First-principles data

formula	space group	system	theory	remark	result
AgLiSe	P4/mmm	on the lattice of InLiSe	PBEsol	-	density of states within about 0.2 eV of the Fermi level 0.353 states/eV per atom; mean Fermi velocity 5.110 10⁵ m/s
Hf2TiTe6	P-3m1	-	vdW-DF-cx	-	density of states within about 0.2 eV of the Fermi level 0.373 states/eV per atom
InSbPAs	Pmm2	on the lattice of InGaPAs	r2SCAN+D3(BJ)	-	density of states within about 0.2 eV of the Fermi level 0.441 states/eV per atom; mean Fermi velocity 5.504 10⁵ m/s
Pt3SSe5	P3m1	-	PBE+D3(BJ)	-	density of states within about 0.2 eV of the Fermi level 0.214 states/eV per atom
CoNiAl	P3m1	-	PBE+D2	-	density of states within about 0.2 eV of the Fermi level 0.954 states/eV per atom; mean Fermi velocity 2.304 10⁵ m/s; spin polarisation near the Fermi level -41.69 %; largest spin moment on one atom 1.417 μB
MoReS4	P-6m2	-	r2SCAN+rVV10	-	density of states within about 0.2 eV of the Fermi level 0.603 states/eV per atom
TaZn2	Fd-3m	lattice fixed to that of MgZn2	WC	-	density of states within about 0.2 eV of the Fermi level 0.460 states/eV per atom
InGaNSb	Cm	-	PBE	-	density of states within about 0.2 eV of the Fermi level 0.344 states/eV per atom; mean Fermi velocity 6.067 10⁵ m/s
WMo2	P-3m1	-	PBEsol	-	density of states within about 0.2 eV of the Fermi level 0.554 states/eV per atom; mean Fermi velocity 7.655 10⁵ m/s
Sr2NbTiO6	P4/mmm	strained +2.25% in shear between [110] and [001]	PBE	-	density of states within about 0.2 eV of the Fermi level 0.183 states/eV per atom
MnPdPtNi	Pmmm	lattice fixed to that of MnCoPtNi	PBE	doubtful	density of states within about 0.2 eV of the Fermi level 0.904 states/eV per atom; spin polarisation near the Fermi level 10.30 %
Nb2CAs MAX phase	P63/mmc	-2.4% biaxial strain in the (0001) plane	WC	-	density of states within about 0.2 eV of the Fermi level 0.381 states/eV per atom
TaWSe2Te2	P-6m2	uniaxial strain ε = -3% along [1-100]	revTPSS	-	density of states within about 0.2 eV of the Fermi level 0.545 states/eV per atom
Ti2CO	P-6m2	-	PBEsol+U	-	density of states within about 0.2 eV of the Fermi level 0.306 states/eV per atom; mean Fermi velocity 3.200 10⁵ m/s
Co3Ag	P-6m2	-	r2SCAN	-	density of states within about 0.2 eV of the Fermi level 0.792 states/eV per atom; mean Fermi velocity 3.263 10⁵ m/s; spin polarisation near the Fermi level -67.80 %; largest spin moment on one atom 1.932 μB
Ti2CN	Imm2	-	vdW-DF-cx	-	density of states within about 0.2 eV of the Fermi level 0.676 states/eV per atom; mean Fermi velocity 2.524 10⁵ m/s